[r²SCAN with half a core hole] non-crystalline InGaZnO4, O atom (neighbours Zn at 1.89 Å (which has 4 O), Ga at 1.92 Å (4 O), Ga at 2.09 Å (6 O), In at 2.18 Å (6 O)), sample 6, generated by quenching, no defect introduced, smeared by 1 eV, energy axis anchored to the peak position measured for ZnO (remark: such values missed their lab check; a learned potential made the glass): rising-edge energy at 0.25 Mb in the O K-edge absorption spectrum = 532.91 eV, O K-edge XAS centroid (528–548 eV) = 539.06 eV, position of the 1st of 4 absorption peaks at the O K edge = 535.1 eV, O K-edge XAS peak position (peak 2 of 4) = 538.5 eV, O K-edge XANES peak position (peak 3 of 4) = 541.1 eV, O K-edge XAS peak position (4th of 4 peaks) = 546.2 eV
[optB88-vdW//r²SCAN+rVV10] amorphous SiO2 film surface with an areal OH density of 4.1/nm², (cyclopentadienyl)tris(dimethylamido)hafnium adsorbed on a full inhibitor layer of pivalic acid (bound by tBuCOOH + OH* → C5H9O2* + H2O; 2.8 per nm²), cell footprint 1.45 nm² (remark: not checked against measurements; one patch of a glass that a learned potential made; the slab has a lower form): adsorption energy for molecular (undissociated) adsorption, negative if favorable = -1.27 eV
[r²SCAN+rVV10] cubic InAs [F-43m, no. 216], H-on-As substitution (HAs): Bader charge on H for defect charge state q = +2 = -0.43 e, Bader charge on H for defect charge state q = 0 = -0.42 e
[PBE0-D4//rev-vdW-DF2] gaseous ZnC10H15 in the saturated vapor over solid Zn2(C5Me5)2, molecular solid crystallizing in P-1, primitive cell containing 2 formula units (remark: the same calculation in rev-vdW-DF2 missed its lab check on differences between like compounds; melting and decomposition are ignored; this method overstates metal-organics' vapor pressures, on average over tenfold; a very soft mode may overstate the entropy and pressure): mole fraction at the temperature giving a vapor pressure of 1 Torr = 5.2e-15
[rev-vdW-DF2] the reaction CHCC* + O* → CCC* + OH* on Mo(111): C–H distance in the transition state, breaking bond = 1.42 angstrom, forming H-O bond distance at the TS = 1.22 angstrom, abs(ν_imag) at the TS, rigid slab = 1408 cm-1, net atomic Bader charges summed over the adsorbate in the transition state = -2.33 e, ΔZPE‡ (forward) = -0.13 eV
[r²SCAN on r²SCAN+rVV10 geometries] bare Ru(0001) slab, C atom (in C2H6N; bonded to 3 H and N; C-N 1.45 Å) of the adsorbed product of the step Ta(NMe2)5 → Ta(NMe2)4* + NMe2*, coverage = 0.99/nm2 (remark: the product may have lower forms): ground-state Bader charge of C = 0.42 e, C Bader charge (core-hole state, incl. hole charge) = -0.75 e, adsorbate Bader electron gain in the core-hole state (overstates charge transfer) = 0.67
[r²SCAN ΔSCF] amorphous oxide with a metal composition of In:Ga:Zn = 1:1:4, pristine, quenched model 3 (remark: such values missed their lab check; a learned potential made the glass): shift of the mean ΔBE (O 1s − In 3d) from its value in crystalline In2O3 = 0.19 eV, change in the average O 1s − Ga 2p binding energy difference relative to crystalline β-Ga2O3 = -0.17 eV, shift of the mean ΔBE (O 1s − Zn 2p) from its value in crystalline ZnO = -0.15 eV
[ωB97M-V//ωB97X-D3(BJ)] gaseous BCl2(OEt), name: dichloro(ethoxy)borane (remark: not checked against measurements; the ion is at best metastable): negative-ion vertical detachment energy = 1.43 eV
[HSE06] vacancy-compensated Dy-doped Pca2₁ Hf0.5Zr0.5O2, Dy on 12.5% of cation sites and vacancies on 3.12% of O sites, zero stress, one Hf14Zr14Dy4O62 special quasirandom structure (SQS): mean static dielectric constant at fixed strain = 24.1, ε11^S (static, a = long axis) = 20.2, εb at fixed strain (static) = 24.0, static dielectric tensor component ε33 at fixed strain, with 3 along the polar axis c = 28.0
[DD-r²SCAN] CuAu-I ordered In0.5Ga0.5As, vacancy–H defect pair (Vac_Ga–H_i), alloy with ordered site occupancies, energetically preferred defect structure taken separately for each charge (remark: not checked against measurements): relaxation volume of the defect with charge -1, electron chemical potential at the VBM = -4.2 Å^3, V_rel (q = -1, EF = CBM) = -20.1 Å^3, sensitivity of the defect formation energy to biaxial tensile strain in the (001) plane, charge state -1, electron chemical potential at the VBM = 4 meV/%, minimum strain derivative of the defect formation energy over orientations, uniaxial tension along [100] of the tetragonal cell, charge state -1, Fermi level at the VBM = -6 meV/%, maximum strain derivative of the defect formation energy over orientations, uniaxial tension along [100] of the tetragonal cell, charge state -1, Fermi level at the VBM = 10 meV/%
[r²SCAN] amorphous InZnO_x (In/Zn = 1/3), O atom (bonded to 2 In and 2 Zn; 2.56 Å from the defect) at an O vacancy (charge +2; the missing O was bonded to 1 In and 3 Zn; nearest metals Zn at 1.9 Å, In at 2.6 Å, Zn at 2.7 Å, Zn at 2.7 Å and Zn at 3.1 Å) (remark: such values missed their lab check; a learned potential made the glass; the sign means little, as η is near 1): nuclear quadrupole coupling constant C_Q of ¹⁷O = -2.45 MHz, EFG asymmetry parameter η = 0.99
[B2GP-PLYP-D3(BJ)//ωB97X-D3(BJ)] the gas-phase ion-pair formation e⁻ + SiO(OH)2 → SiO(OH)⁺ + OH⁻ + e⁻ (remark: not checked against measurements): thermochemical threshold Eth(0 K) = 12.70 eV